DFT results

PET-OMAD-S (machine-learned potential) gives Ag4 Au1 in R-3m, no. 166 a frequency of the lowest Γ-point optical mode (negative values denote imaginary frequencies) of 42.39 cm-1.
DFT (r2SCAN) gives marcasite-type RuAs2 in Pnnm (-0.75% uniaxial strain along [010]) a frequency of the lowest Γ-point optical mode (negative values denote imaginary frequencies) of 134.4 cm-1.
DFT (LDA) predicts that Cl1 F1 Pb1 in F-43m, no. 216 has a frequency of the lowest Γ-point optical mode (negative values denote imaginary frequencies) of 51.16 cm-1.
SevenNet-l3i5 (machine-learned potential) predicts that As2 Ga1 In2 P1 in P3m1, no. 156 (uniaxial ε_[0001] = +3%, ε⊥ = 0) has a frequency of the lowest Γ-point optical mode (negative values denote imaginary frequencies) of 52.84 cm-1.
MACE-MPA-0 (machine-learned potential) predicts that Cs1 O1 S1 Sc1 in Pmm2, no. 25 has a frequency of the lowest Γ-point optical mode (negative values denote imaginary frequencies) of 59.02 cm-1.
DFT (PBEsol) predicts that Al3 Ti1 in Cmmm, no. 65 has a frequency of the lowest Γ-point optical mode (negative values denote imaginary frequencies) of 95.17 cm-1.
SevenNet-0 (machine-learned potential) predicts that Ag1 Ni1 in P4/mmm, no. 123 has a frequency of the lowest Γ-point optical mode (negative values denote imaginary frequencies) of 132.7 cm-1.
MACE-MPA-0 (machine-learned potential) predicts that Ge3 N4 in I-43d, no. 220 has a frequency of the lowest Γ-point optical mode (negative values denote imaginary frequencies) of 143.4 cm-1.
DFT (PBE) gives ordered CdS0.5Se0.5 in R-3m, no. 166 a frequency of the lowest Γ-point optical mode (negative values denote imaginary frequencies) of -77.66 cm-1.
DFT (PBEsol) gives Cl1 P1 Sn1 Sr1 in R3m, no. 160 a frequency of the lowest Γ-point optical mode (negative values denote imaginary frequencies) of 78.80 cm-1.
DFT (PBEsol) predicts that antifluorite Mg2Si has a frequency of the lowest Γ-point optical mode (negative values denote imaginary frequencies) of 259.9 cm-1.
DFT (PBEsol) predicts that ScInN2 in P-4m2 has a frequency of the lowest Γ-point optical mode (negative values denote imaginary frequencies) of 160.3 cm-1.
MACE-MPA-0 (machine-learned potential) gives AgSbSeTe in P3m1 (+2% biaxial strain in the (0001) plane, other dimensions held) a frequency of the lowest Γ-point optical mode (negative values denote imaginary frequencies) of 32.41 cm-1.
MACE-MPA-0 (machine-learned potential) predicts that Hf1 N3 Ti1 V1 in P3m1, no. 156 has a frequency of the lowest Γ-point optical mode (negative values denote imaginary frequencies) of 107.5 cm-1.
MACE-MPA-0 (machine-learned potential) gives Ag2InGaO4 in P-6m2 a frequency of the lowest Γ-point optical mode (negative values denote imaginary frequencies) of 20.67 cm-1.
PET-OMat-S (machine-learned potential) gives SiGe in P-6m2 (+1% uniaxial strain along [11-20]) a frequency of the lowest Γ-point optical mode (negative values denote imaginary frequencies) of 75.32 cm-1.